We ran MS-PBEl on MgO2 in Pa-3 (-1% biaxial strain in the (001) plane) and found that its energy relative to the unstrained cell is 1.971 meV/atom and its mean in-plane stress, positive in tension is -2.826 GPa.
We ran PBEsol on C4 Hf1 Si1 Zr2 in #156 (ε_biax = +1.5% in the (112̄0) plane) and found that its energy relative to the unstrained cell is 5.495 meV/atom and its mean in-plane stress, positive in tension is 4.078 GPa.
We ran PBEsol on rubidium lithium cadmium oxide (RbLiCdO₂) in #12 (ε_biax = +1% in the (001) plane) and found that its energy relative to the unstrained cell is 1.025 meV/atom and its mean in-plane stress, positive in tension is 1.016 GPa.
We ran optB88-vdW on ordered InTe₀.₅Se₀.₅ in #8 (+3% strain applied along the [010] axis) (remark: doubtful: it relaxed to a cell whose proportions differ from the given one's by over 8%) and found that its energy relative to the unstrained cell is 3.185 meV/atom and its uniaxial stress, positive in tension is 1.115 GPa.
When CsBrF2 in R-3m (+1.5% biaxial strain in the (0001) plane) is calculated with r²SCAN+D3(BJ), the energy relative to the unstrained cell is 0.549 meV/atom and the mean in-plane stress, positive in tension is 0.505 GPa.
We ran PBEsol on tetragonal HfO₂ (shear strain of +3.6% between the [001] and [110] directions) and found that its energy relative to the unstrained cell is 1.474 meV/atom and its shear stress is 1.199 GPa.
We ran SevenNet-0 (machine-learned potential) on Ba1 Ca2 O1 Sb2 Sr1 in #107 (ε_biax = -1.2% in the (001) plane) and found that its energy relative to the unstrained cell is 1.719 meV/atom and its mean in-plane stress, positive in tension is -0.772 GPa.
When chromium copper telluride (CrCuTe₄) in #10 (ε_biax = -1.5% in the (100) plane) is calculated with MACE-MPA-0 (machine-learned potential), the energy relative to the unstrained cell is 2.315 meV/atom and the mean in-plane stress, positive in tension is -0.923 GPa.
When NaBC in P63/mmc (-3% biaxial strain in the (0001) plane) is calculated with PET-OMat-S (machine-learned potential), the energy relative to the unstrained cell is 31.86 meV/atom and the mean in-plane stress, positive in tension is -18.77 GPa.
When ordered Hf₀.₅Ti₀.₅S₂ in #164 (ε_biax = +1.2% in the (0001) plane) is calculated with PET-MAD-S 1.6+D3(BJ) (machine-learned potential), the energy relative to the unstrained cell is 3.056 meV/atom and the mean in-plane stress, positive in tension is 1.952 GPa.
When Hf1 S1 Se7 Sn3 in #156 (ε_biax = -2.4% in the (0001) plane) is calculated with rVV10, the energy relative to the unstrained cell is 11.44 meV/atom and the mean in-plane stress, positive in tension is -3.018 GPa.
When 3R-MoS₂ in #160 (+3% [112̄0] uniaxial strain, lateral dimensions fixed) is calculated with GFN1-xTB (tight binding) (remark: doubtful: it relaxed to a cell whose proportions differ from the given one's by over 8%), the energy relative to the unstrained cell is 7.001 meV/atom and the uniaxial stress, positive in tension is 4.061 GPa.
We ran PBEsol on tin oxide (Sn₂O₃) in #14 (-2.25% biaxial (001) strain at constant perpendicular cell length) and found that its energy relative to the unstrained cell is 11.60 meV/atom and its mean in-plane stress, positive in tension is -6.254 GPa.
When ordered AlAs₀.₄Sb₀.₆ in #166 (-3% biaxial (112̄0) strain at constant perpendicular cell length) is calculated with PET-OMAD-S (machine-learned potential), the energy relative to the unstrained cell is 20.03 meV/atom and the mean in-plane stress, positive in tension is -5.740 GPa.
We ran MACE-MPA-0 (machine-learned potential) on intermetallic HfNbCr₄ in #216 (ε_biax = +1.5% in the (110) plane) and found that its energy relative to the unstrained cell is 6.128 meV/atom and its mean in-plane stress, positive in tension is 4.471 GPa.
When ordered MgS₀.₂Se₀.₈ in #139 (ε_biax = +1.5% in the (001) plane) is calculated with BEEF-vdW, the energy relative to the unstrained cell is 3.496 meV/atom and the mean in-plane stress, positive in tension is 1.771 GPa.